crystal; space group; functional; remark; energy of mixing from GeSc2Se4 and GeSc2S4 in the I-4m2 structure [meV/atom]
GeSc₂Se₂S₂; Imm2; r2SCAN0; doubtful: it includes the strain energy of another functional's geometry; 12.17